When C substituting for Si at the coincidence interface of Si-terminated NiSi2(111) with Ti-terminated TiN(111) (solute at an Si site, 0.4 Å from the interface plane, 0.88 nm² of interface per solute atom, matching 7:12 surface unit cells, rotated 10.9°, TiN at -2.8% and -2.8% strain) is calculated with r²SCAN (remark: not checked against measurements; an idealized interface, with no sites tried inside the TiN), the segregation energy from a substitutional site in bulk NiSi2 (negative if bound) is -1.14 eV.
We ran r²SCAN on Al-for-Ni substitution at the Σ5 (210)[001] STGB of fluorite NiSi2 (substitutional at a Ni site 2.0 Å from the GB plane, one solute per 1.30 nm²) (remark: not checked against measurements) and found that its segregation energy from a substitutional site in bulk NiSi2 (negative if bound) is -0.30 eV.